DFT results

At the GW (G0W0@PBE) level, cubic LiCuS (F-43m, no. 216) (8 GPa) shows a calculated direct band gap of 1.837 eV.
At the r2SCAN level, orthorhombic Ti2N2O (Imm2, no. 44) (at the lattice parameters of Ge2N2O) shows a calculated direct band gap of 2.389 eV.